## β-Si3N4 in P63/m, interstitial Ir, net spin 1 μB at charge 0 and 0 μB at charge -1
DD-r2SCAN results
remark: such values missed their lab check
emission width at 0 K (electron capture at charge 0): 0.47 eV
emission width at 0 K (hole capture at charge -1): 0.52 eV

## monoclinic HfO2, ruthenium at the hafnium position, net spin 2 μB at charge 0 and 1 μB at charge -1
DD-r2SCAN results
remark: such values missed their lab check
emission width at 0 K (electron capture at charge 0): 0.54 eV

## 4H-SiC, rhodium at the silicon position, on the hexagonal site of Si, net spin 0 μB at charge +1 and 1 μB at charge 0
DD-r2SCAN results
remark: such values missed their lab check
emission width at 0 K (electron capture at charge +1): 0.38 eV
emission width at 0 K (hole capture at charge 0): 0.37 eV

## diamond cubic Si in Fd-3m, interstitial Zr, net spin 3 μB at charge +1 and 2 μB at charge 0
HSE06 results
remark: the spin is unsure; such values missed their lab check
emission width at 0 K (electron capture at charge +1): 0.09 eV
emission width at 0 K (hole capture at charge 0): 0.10 eV